Simulation summary

CuInP2S6 (monolayer, structure type CuInP2S6), in a form with the mobile ion in the middle plane, moved towards the other metal, on the polar form's lattice by LDA (remark: not checked against measurements) => energy relative to the polar form 204.14 meV per 10-atom cell